First-principles data

Compound  Symmetry  Method  Result
Na2ZnF5  Immm  hybrid DFT (HSE06)  theoretical least direct gap 0.48 eV
PaCo₂AcO₆  #148  r²SCAN+U  theoretical least direct gap 2.95 eV; theoretical band gap with spin-orbit coupling 2.70 eV
(NH₄)₂Si(NH₃)S₃·2NH₃  #2  hybrid DFT (HSE06)  theoretical least direct gap 4.75 eV; theoretical band gap with spin-orbit coupling 4.69 eV
CeLiK₂Cl₆  #14  r²SCAN+U  theoretical least direct gap 2.16 eV
Cu₂EuSrS₂F₂  #99  hybrid DFT (HSE06)  theoretical least direct gap 2.30 eV
MnNa₃K₃I₈  #166  r²SCAN+U+rVV10  theoretical least direct gap 3.66 eV; theoretical band gap with spin-orbit coupling 3.56 eV
CdCeNa₂Se₄  #10  hybrid DFT (HSE06)  theoretical least direct gap 1.51 eV; theoretical band gap with spin-orbit coupling 1.40 eV; theoretical least direct gap with spin-orbit coupling 1.40 eV
NaCeAgS3  P21/m  hybrid DFT (HSE06)  theoretical least direct gap 1.78 eV; theoretical band gap with spin-orbit coupling 1.56 eV; theoretical least direct gap with spin-orbit coupling 1.63 eV
C20H16MnN6O10  P-1  hybrid DFT (HSE06)  theoretical least direct gap 3.45 eV
IrFe₂Br₈  #8  hybrid DFT (HSE06)  theoretical least direct gap 1.68 eV; theoretical band gap with spin-orbit coupling 1.56 eV
Cs2AuNbS4  Fddd  hybrid DFT (HSE06)  theoretical least direct gap 2.72 eV; theoretical band gap with spin-orbit coupling 2.52 eV; theoretical least direct gap with spin-orbit coupling 2.70 eV
FeClF  P42/mmc  hybrid DFT (HSE06)  theoretical least direct gap 4.39 eV
MgLi₆Br₂Cl₆  #225  DFT (r2SCAN)  theoretical least direct gap 6.59 eV
SnPb₂SrBr₈  #10  hybrid DFT (HSE06)  theoretical least direct gap 3.32 eV; theoretical band gap with spin-orbit coupling 2.50 eV; theoretical least direct gap with spin-orbit coupling 2.81 eV
MnRb₃O₃  #14  hybrid DFT (HSE06)  theoretical least direct gap 3.00 eV
Fe2Ti2O7  C2/m  hybrid DFT (HSE06)  theoretical least direct gap 3.71 eV